Simulation summary

Calculations on rhombohedral LiSnN (R3m) with vdW-DF-cx yield a density of 5.04 g/cm³ and an energy above competing phases of 45 meV/atom.
Calculations on hexagonal Ca2Cd3GeP2 (P6_3/mmc) with r²SCAN yield a volume of 23.2 Å³ per atom.
With r²SCAN, we obtain for hexagonal KNiO3 (P6_3/mmc) a density of 3.54 g/cm³, a cohesive energy of 3.80 eV/atom and a states at Fermi level of 0.67 per eV per atom.
With PBE, we obtain for orthorhombic Ag2BaTiSe4 (I222) a formation energy of -0.97 eV per atom.